According to transition-state theory on r2SCAN+rVV10, tricarbonyl(trimethylenemethane)ruthenium adsorbed on a full inhibitor layer of 1,2-ethanedithiol (bound by ethanedithiol → C2H5S2* + ½ H2; 3.4 per nm²) on bare TiN(100) surface (supercell area of 1.78 nm²) (remark: not checked against measurements; its electronic state is in doubt; the reference layer relaxed to a lower form; with estimated vibrations) has a log10 of the rate coefficient for molecular desorption in s⁻¹ at 150 °C of 12.7.

According to transition-state theory on r2SCAN+rVV10, MoOCl4 adsorbed on α-cristobalite SiO₂(101) slab terminated with chlorine at 4.9 atoms/nm² (supercell area of 1.63 nm²) (remark: not checked against measurements) has a log10 of the rate coefficient for molecular desorption in s⁻¹ at 150 °C of 12.3.

According to transition-state theory on rev-vdW-DF2//r2SCAN+rVV10, (cyclopentadienyl)tris(dimethylamido)zirconium adsorbed on a full inhibitor layer of aniline (bound by aniline + OH* → C6H6N* + H2O; 4.2 per nm²) on amorphous HfO₂ with 6.7 OH/nm² (supercell area of 1.19 nm²) (remark: not checked against measurements; one patch of a glass that a learned potential made; with estimated vibrations) has a log10 of the rate coefficient for molecular desorption in s⁻¹ at 150 °C of 12.5.

According to transition-state theory on r2SCAN+rVV10, bis(cyclopentadienyl)dimethylhafnium adsorbed on a full inhibitor layer of butanethiol (bound by BuSH → C4H9S* + ½ H2; 5.7 per nm²) on bare ruthenium(0001) (supercell area of 1.57 nm²) (remark: not checked against measurements; with estimated vibrations) has a log10 of the rate coefficient for molecular desorption in s⁻¹ at 150 °C of 12.5.

At the transition-state theory on rev-vdW-DF2//r2SCAN+rVV10 level, HfCl4 adsorbed on a full inhibitor layer of acetic acid (bound by AcOH → C2H3O2* + ½ H2; 6.7 per nm²) on bare copper(111) (supercell area of 1.48 nm²) (remark: not checked against measurements; the inhibitors move aside, over an unknown barrier; with estimated vibrations) shows a log10 of the rate coefficient for molecular desorption in s⁻¹ at 250 °C of 10.1 and a log10 of the rate coefficient for molecular desorption in s⁻¹ at 350 °C of 11.2.

At the transition-state theory on ωB97M-V//r2SCAN+rVV10 level, H2 adsorbed on amorphous Al2O3 with 7.2 OH per nm², carrying the product of O-H* + RuCpEt(CO)2 → O-RuEt(CO)2* + CpH (1.11 nm² cell) (remark: not checked against measurements; one patch of a glass that a learned potential made; the precursor's own reaction is doubtful; the slab has a lower form) shows a log10 of the rate coefficient for molecular desorption in s⁻¹ at 150 °C of 12.7, a log10 of the rate coefficient for molecular desorption in s⁻¹ at 250 °C of 12.7, a log10 of the rate coefficient for molecular desorption in s⁻¹ at 350 °C of 12.6 and a log10 of the rate coefficient for molecular desorption in s⁻¹ at 450 °C of 12.6.

At the transition-state theory on optB88-vdW//r2SCAN+rVV10 level, Mo(CO)6 adsorbed on a full inhibitor layer of 3-hexyne (bound by hexyne → C6H9* + ½ H2; 3.3 per nm²), less one molecule per cell, on bare molybdenum(110) (supercell area of 1.54 nm²) (remark: not checked against measurements; with estimated vibrations) shows a log10 of the rate coefficient for molecular desorption in s⁻¹ at 150 °C of 12.3.